Calculations on Cu2CdBaP2 in P-3m1, #164 with SevenNet-0 (machine-learned potential) yield a formation energy per atom of -0.40 eV atom⁻¹. Calculations on Ni2Co3 in P-3m1, #164 with DFT (LDA) (remark: doubtful: it includes the strain energy of another functional's geometry) yield a formation energy per atom of 0.07 eV atom⁻¹. Calculations on MoN in Pnma, #62 with RPA@r2SCAN yield a formation energy per atom of -0.42 eV atom⁻¹. Experiment gives MoN (phase not stated) a formation enthalpy of -17 kcal/mol. With DFT-PBEsol, we obtain for RhCoFe6 in P-4m2, #115 a formation energy per atom of 0.05 eV atom⁻¹.